Simulation summary

GGA-PBEsol run on AlB₃N₂As₂ [R3m, No. 160] finished: ΔHf = -0.30 eV atom⁻¹
revTPSS run on Ag3Sn4 [I4/mmm] (remark: doubtful: it includes the strain energy of another functional's geometry) finished: ΔHf = -0.03 eV atom⁻¹
GGA-PBEsol run on ordered Mo₀.₅W₀.₅N [P-6m2, No. 187], 8% unlike-species pairs, P-6m2 ordering finished: ΔHf = -0.41 eV atom⁻¹
MACE-MPA-0 (machine-learned potential) run on PbSi₁₁ [P3m1, No. 156] finished: ΔHf = 0.12 eV atom⁻¹
PET-MAD-S 1.6 (machine-learned potential) run on Ti₂VC₂Si [P6₃mc, No. 186] finished: ΔHf = -0.86 eV atom⁻¹
r²SCAN run on HfWCN [Pmn2₁, No. 31] (remark: doubtful: it includes the strain energy of another functional's geometry) finished: ΔHf = -0.63 eV atom⁻¹
GGA-PBE run on CaPb₂ [P6₃/mmc, No. 194] finished: ΔHf = -0.31 eV atom⁻¹
DFT-LDA run on B₄P₂AsSb [Pmm2, No. 25] finished: ΔHf = -0.07 eV atom⁻¹
SevenNet-l3i5 (machine-learned potential) run on CaZrO₃ [P4mm, No. 99] finished: ΔHf = -3.13 eV atom⁻¹ [measured: CaZrO3 (perovskite, Pnma): formation enthalpy = -1766.9 kJ/mol (298.15 K)]
PET-OMAD-S (machine-learned potential) run on Mg₂SnBr₆, nanosheet finished: ΔHf = -1.37 eV atom⁻¹
PET-OMAD-S (machine-learned potential) run on MgCdZn₂Se₄ [Pm, No. 6] finished: ΔHf = -0.76 eV atom⁻¹
PET-OMAD-S (machine-learned potential) run on BiS3 [R3m] finished: ΔHf = 0.11 eV atom⁻¹
GGA-PBE run on In₃PSb₂ [Cmcm, No. 63] (remark: doubtful: the cells may differ in a second way, such as a distortion that only some of them made, so their differences needn't come from the stated change) finished: ΔHf = 0.04 eV atom⁻¹
GGA-PBEsol run on VTa₂CN₂ [P3m1, No. 156] finished: ΔHf = -0.97 eV atom⁻¹
MACE-MPA-0 (machine-learned potential) run on Ga₃Al₄P₇ [R3m, No. 160], 14% unlike-species pairs, R3m ordering finished: ΔHf = -0.55 eV atom⁻¹
rVV10 run on MoSeTe [P-3m1] finished: ΔHf = -0.36 eV atom⁻¹